DFT results

Crystal	Method	Distance to the closest Co atom at the foot of the step [Å]	Adatom Bader charge at the step's foot [e]	Absolute value of the Hirshfeld magnetic moment at the step's foot [Bohr magnetons]
single Ni adatom at a close-packed step of fcc Co(100)	RPBE	2.38	-0.10	0.83